Calculated properties

- gallium nitride (GaN), Li_Ga-Ge_Ga associate, charge +1, spin 1, about C1 symmetry, nucleus: N with 3 Ga at 1.94 to 1.95 Å and 1 Li at 2.33 Å, with the most spin: PBEsol on HSE06 geometries ¹⁴N isotropic hyperfine coupling constant 7.58 MHz, ¹⁴N anisotropic hyperfine constant b (A∥ = a + 2b) 10.7 MHz, e²Qq/h (¹⁴N) 1.58 MHz, net unpaired spin inside the atomic Voronoi polyhedron 0.495 electrons
- AlN(10-10) with OH and H coadsorbed one per site on all first-layer Al and N atoms respectively, band of the Al-O stretch of OH bonded to Al (mixed with the bend of OH bonded to Al; 3 modes per cell) at the reacting site before the step O-H* + Hf(NMe2)4 → O-Hf(NMe2)3* + HNMe2, slab model with a cell area of 0.9 nm²: r²SCAN+rVV10 average length of the stretching bonds 1.735 Å, Cartesian harmonic force constant k coupling the two atoms along their bond 19.3 eV/Å², share of the assigned vibration in the band 70 %